DFT results

Q: What does r²SCAN give for Ga$_2$Mg$_2$SrN$_4$ [Cm] (remark: signs depend on the cell's orientation)?
A: The electro-optic coefficient r$_{51}$ is 0.55 pm/V, the electro-optic coefficient r$_{23}$ is -0.54 pm/V, the electro-optic coefficient r$_{13}$ is 0.46 pm/V and the electro-optic coefficient r$_{42}$ is -0.32 pm/V.

Q: What does r²SCAN give for SnZnLi$_2$Se$_4$ [Pc] (remark: signs depend on the cell's orientation)?
A: The electro-optic coefficient r$_{23}$ is -0.48 pm/V, the electro-optic coefficient r$_{51}$ is 0.41 pm/V, the electro-optic coefficient r$_{13}$ is 0.26 pm/V and the electro-optic coefficient r$_{33}$ is 0.11 pm/V.